Computed values

At the RPBE level, Ta substituted on the Al site at the (211) twin boundary in CuAl₂ (θ phase) (areal solute density 1.36 atoms/nm²) (remark: not checked against measurements; may include another fault beside the boundary) shows a segregation energy from the same sort of site in bulk CuAl₂ (negative if bound) at the most stable site of -0.60 eV.
At the rev-vdW-DF2 level, CH₃CH(CH₃)OH on Mo(110) with 4.5 preadsorbed N(CH₃)₂ per nm² (supercell area of 1.12 nm²) (remark: this method missed its lab check on clean surfaces; it binds differently on the clean surface) shows an adsorption energy penalty vs. the clean surface (positive = weaker binding) of 0.70 eV.
At the DFT (r2SCAN) level, an O atom (bonded to 1 Ga and 3 Zn; 3.33 Å from the defect) at interstitial H (charge +1; as a hydroxyl; nearest metals Zn at 2.2 Å, Zn at 2.4 Å, Ga at 2.4 Å, In at 2.7 Å and Zn at 2.8 Å) in amorphous oxide with a metal composition of In:Ga:Zn = 1:3:6 (remark: such values missed their lab check; a learned potential made the glass) shows a C_Q (e²qQ/h) of ¹⁷O of -2.45 MHz and an asymmetry ηQ of the quadrupole coupling tensor of 0.84.
At the r2SCAN+rVV10//rev-vdW-DF2 level, the reaction Al(CH₃)₂Cl₂* + ZrCl₃* → Zr(CH₃)Cl₃* + Al(CH₃)Cl₂* on Al-terminated D023-ZrAl₃(110) (remark: this method puts whole depositions too far uphill) shows a reaction energy for separately adsorbed reactants and products of -1.07 eV.
According to RPBE//rev-vdW-DF2, the reaction NO* → N* + O* on Al/Cu-terminated η2-CuAl(001) (axes b < c < a) has an activation energy from the adsorbed reactant of 0.19 eV.
According to HSE06 ΔSCF, an O atom (bonded to 3 Hf at 2.05 to 2.11 Å; 2.5 Å from the defect's centre; 2.1 Å into the amorphous HfO2 from the interface) at an O vacancy with added H (charge -1; 1.6 Å into the amorphous HfO2 from the interface) in a stack of a-HfO₂ on a-SiO₂ (remark: atoms' shifts narrowly missed their lab check; one small model of the interface; includes a wider rearrangement of the stack; atoms move off their sites) has a ΔBE (O 1s, same atom, with defect minus without) of -0.56 eV.
At the HSE06 on r2SCAN geometries level, an O atom (bonded to 3 Ga at 1.85 to 1.91 Å) in amorphous Ga2O3 (defect-free, quenched sample 8) (remark: such values missed their lab check; a learned potential made the glass) shows a C_Q (e²qQ/h) of ¹⁷O of 4.94 MHz.
According to hybrid DFT (HSE06), a cobalt substitutional on aluminum (Co_Al) in rhombohedral perovskite LaAlO₃ (ground-state structure at each charge state q) (remark: rough, as the host's stress is far from linear; the supercell may bias an open shell's anisotropy; a doubtful electronic state; not checked against measurements) has a shift of the defect formation energy on -1.5% hydrostatic volume change, q = +1, Fermi level pinned at the valence band maximum of -20 meV, a shift of the defect formation energy on +1.5% hydrostatic volume change, q = +1, Fermi level pinned at the valence band maximum of 1 meV, a change in defect formation energy at +2% biaxial strain in the (001) plane for charge state +1, with the Fermi level at the VBM of 68 meV, a change in defect formation energy at -1% strain under uniaxial stress along [100], charge state +1, Fermi level at the VBM of 67 meV and a change in defect formation energy at +1% strain under uniaxial stress along [100], charge state +1, Fermi level at the VBM of 24 meV.
At the LAK on r2SCAN geometries level, an O atom (bonded to 2 In and 1 Ga; 3.42 Å from the defect) at interstitial H (charge +1; as a hydroxyl; nearest metals Ga at 2.3 Å, In at 2.4 Å, In at 2.6 Å, Ga at 2.7 Å and In at 2.9 Å) in amorphous indium gallium oxide with an atomic In:Ga ratio of 1:2 (remark: such values missed their lab check; a learned potential made the glass) shows a C_Q (e²qQ/h) of ¹⁷O of 4.40 MHz.
According to LC-ωPBE-D3(BJ)/SMD//B3LYP-D4, HCl-induced Zr–N bond rupture in the oxidized zirconium nitride surface model ZrF₃-NH₂ under aqueous conditions (extra explicit H2O: 3, etchant: 1 mol/L, preassociated, pathway: metal binds incoming ligand first) (remark: this method missed its lab check; the change with temperature is unreliable; the metal has fewer neighbors than in many solids, so may react far more easily than its film; the metal may hold too few waters; ωB97M-V's barriers on metals are below measured ones) has a log₁₀(k_TST/s⁻¹) per bond (80 °C, [preassociated etchant] = 1 M) of 6.1.
At the hybrid DFT (HSE06) level, iron at an interstitial site (Feᵢ) in α-Al₂O₃ (space group R3̄c, No. 167) (spin-polarized, total moment 1 μB at charge state -1 and 2 μB at charge state -2) (remark: one charge is never the lowest (negative U); the spin is unsure; a lower electronic state was found; the carrier changes its orbital on the way; one vibration describes it poorly; from an extrapolated curve; such barriers missed their lab check, and real ones can be far lower) shows a ΔEb for electron capture, q = -1 (classical, from potential energy curves along the configuration coordinate) of 0.57 eV and an electron capture barrier from Marcus theory (initial charge state -1) of 0.17 eV.
At the DD-PBE0 on HSE06 geometries level, Sc on Ga's site next to interstitial N in wurtzite GaN (space group P63mc) (charge +1, spin 1, about Cs symmetry, nucleus: Ga with 4 N at 1.90 to 1.93 Å, 1.93 Å from the atom with the most spin) shows a ⁶⁹Ga quadrupolar coupling constant CQ of 41.6 MHz and an atomic spin population (Voronoi partitioning) of 0.040 electrons.
According to PBE0-D3(BJ)//ωB97X-D3(BJ), the gas-phase abstraction MoH2Cp2 + F → MoHCp2 + HF (remark: the same calculation in ωB97M-V missed its lab check on activation energies) has a Δ‡H at 298 K (doublet PES, referenced to separated reactants) of -190.6 kJ/mol.
According to transition-state theory with Eckart tunneling on ωB97M-V//ωB97X-D3(BJ), the gas-phase reaction Si(CH3)3(OCH3) + SiCl(OSiH3)3 → SiCl(CH3)3 + Si(OCH3)(OSiH3)3 (second reactant: a molecular model of a chloride; surface modeled: silica) (remark: not checked against measurements; part of the path wasn't followed, so the barrier may be higher; a lower saddle may exist) has a log10 per-collision reaction probability (HPL, 100 °C) of -21.2, a log10 per-collision reaction probability (HPL, 200 °C) of -18.3, a log10 per-collision reaction probability (HPL, 300 °C) of -16.4 and a log10 per-collision reaction probability (HPL, 400 °C) of -15.0.
At the DFT (r2SCAN) level, the polar Pca2₁ phase of Hf₀.₅Zr₀.₅O₂ doped with N on 3.12% of anion sites and compensated by vacancies on 1.56% of O sites ((001) thin film, -2% epitaxial strain, one Hf₁₆Zr₁₆O₆₁N₂ SQS supercell, lowest unconstrained path found for ferroelectric switching of 32 f.u.) (remark: not checked against measurements; the path passes a structure below both polar states) shows a ΔEsw (switching barrier) of 40.2 meV per formula unit.
According to DFT (r2SCAN), a Zn atom (bonded to 4 O; 3.40 Å from the defect) at interstitial H (charge -1; as H on metal; nearest metals Ga at 1.6 Å, Ga at 1.9 Å, Zn at 3.1 Å, In at 3.1 Å and Ga at 3.4 Å) in amorphous oxide with a metal composition of In:Ga:Zn = 2:1:2 (remark: not checked against measurements; a learned potential made the glass; usually not the lowest form at this charge; includes a lasting rearrangement of the glass; without the cell's charged background, about 0.2 eV higher per unit of positive charge; with the core hole its sign may differ) has a Zn 1s binding energy shift in the initial-state approximation, relative to the Zn mean in the pristine film of 0.47 eV and an initial-state Zn 1s core-level binding energy shift relative to the same atom in the defect-free structure of 0.44 eV.
At the HSE06 ΔSCF on r2SCAN+rVV10 geometries level, an O atom (in HO2; bonded to H and O, and to In of the surface) of the adsorbed product of the step OH* + H2O2 → OOH* + H2O on surface-hydroxylated bixbyite-structured In₂O₃(111) bearing 3.4 bridge-bonded OH per nm² (adsorbate coverage of 0.56 per nm²) (remark: the product may have lower forms; less sure, as electrons probably drifted into a level that the hole pulls down) shows an O 1s binding energy (referenced to the vacuum level of the adsorbate-free surface, calibrated to one measured line) of 538.32 eV and a ΔBE(O 1s) vs. the substrate peak of 4.49 eV.
According to BEEF-vdW on rescaled rev-vdW-DF2 geometries, interstitial O in the subsurface of Si-terminated IrSi(011) (axes b < a < c, weakest-bound O of an adlayer of 10.2 atoms/nm² (8 per cell) moved below the surface to its most stable site 2.15 to 4.3 Å deep, other O atoms left on the surface) (remark: the same calculation in rev-vdW-DF2 missed its lab check on pure metals; the layer reconstructs the surface, and other reconstructions may be lower) has an energy relative to the O adatom of 3.13 eV.
According to DFT-PBEsol, palladium atoms randomly occupying cobalt lattice sites in CoSi₂ (space group Fm3̄m, No. 225) (Co-site fraction 36%, overall site fraction 12.1/100) has a r.m.s. atomic displacement √⟨u²⟩ relative to the lattice sites of 0.12 angstrom and a maximum principal strain of any cell against the equal-volume ideal crystal, uncertainty up to 2 percentage points of 0.5 %.
At the LAK on r2SCAN geometries level, a Ga atom (neighbours O at 1.83, 1.87, 1.90 and 1.99 Å; nearest metal Ga at 2.92 Å; 2.13 Å from the defect) at an O vacancy (charge +1; the missing O was bonded to 3 Ga; nearest metals Ga at 1.9 Å, Ga at 2.1 Å, Ga at 2.9 Å, Ga at 3.0 Å and Zn at 3.5 Å) in amorphous gallium zinc oxide with an atomic Ga:Zn ratio of 5:1 (remark: a learned potential made the glass; this form is never the stable one in HSE06) shows a s-projected atomic spin population (PAW sphere) of 0.013 electrons, an on-site p spin magnetisation within the PAW radius of 0.017 electrons and an atomic d spin population ρd within the PAW radius of 0.009 electrons.
According to HSE06 on r2SCAN+rVV10 geometries, polar orthorhombic (Pca21) Hf₀.₅Zr₀.₅O₂ with Gd on 12.5% of the cation sites and compensating vacancies on 3.12% of the O sites (+2% biaxially strained (001) film, disorder represented by a single Hf₁₄Zr₁₄Gd₄O₆₂ SQS, concerted polarization flip along the tetragonal pathway) (remark: not checked against measurements; the tetragonal structure is distorted; the reversed state isn't stable) has a barrier toward the tetragonal phase of 21.2 meV per formula unit.
At the r2SCAN-D4//ωB97X-D3(BJ) level, the gas-phase dissociative ionization e⁻ + Co(C2Me2)(CO)2(NO) → Co(C2Me2)(CO)2⁺ + NO + 2 e⁻ (C2Me2: 2-butyne) (remark: not checked against measurements) shows a thermodynamic threshold energy at 0 K of 9.00 eV.
At the hybrid DFT (HSE06) level, interstitial H near the interface of amorphous Al2O3 on bixbyite In2O3(001) (1.2 Å into the amorphous Al2O3 from interface 1, bonded to 1 O at charge +1, bonded to 2 In at charge -1, Fermi level at the VBM of bixbyite In2O3, against H2 molecules) (remark: one site in one model; its depth differs with its charge; not checked against measurements) shows a defect formation energy E_f for q = -1 of 4.18 eV.
According to LAK on r2SCAN geometries, a Zn atom (with a share of the trapped electrons; neighbours O at 1.95, 2.23 and 2.27 Å; nearest metal Ga at 2.40 Å; 1.78 Å from the defect) at an O vacancy with one H 2.7 Å away (charge -1; as H on metal; the missing O was bonded to 1 Ga and 2 Zn; the metals nearest to the vacant site are Ga at 1.4 Å, Zn at 1.8 Å, Ga at 2.9 Å, Zn at 3.4 Å and Ga at 3.7 Å) in amorphous InGaZnO4 of low density (5.53 g/cm³) (remark: such values missed their lab check; a learned potential made the glass; metals trap two of the electrons, and in HSE06 such forms are almost never as stable as charge +1) has a C_Q(⁶⁷Zn) of -37.5 MHz and an asymmetry ηQ of the quadrupole coupling tensor of 0.14.